## TaN(001)/amorphous Al2O3/TaN(001) with an excess of 4.8 O atoms nm⁻², Si on Al's site (2.9 Å into the amorphous Al2O3 from the electrode's outer plane; nearest its centre are Si at 0.0 Å, O at 1.6 Å and O at 1.6 Å) in a stack
PBEsol on r2SCAN geometries results
remark: atoms' shifts narrowly missed their lab check; one small model of the interface; the stack has a lower, rebuilt form
initial-state Al 2p binding-energy shift caused by the defect (mean over 2 atoms 3.1 Å from the defect's centre, the higher in value of 2 sorts there): 0.27 eV
initial-state Al 2p binding-energy shift caused by the defect (one atom 3.2 Å from the defect's centre): 0.15 eV
initial-state O 1s binding-energy shift caused by the defect (one atom 3.2 Å from the defect's centre, the lower in value of 2 sorts there): 0.02 eV
initial-state O 1s binding-energy shift caused by the defect (one atom 3.2 Å from the defect's centre, the higher in value of 2 sorts there): 0.17 eV
initial-state O 1s binding-energy shift caused by the defect (one atom 3.3 Å from the defect's centre): 0.01 eV
initial-state O 1s binding-energy shift caused by the defect (one atom 3.4 Å from the defect's centre): 0.04 eV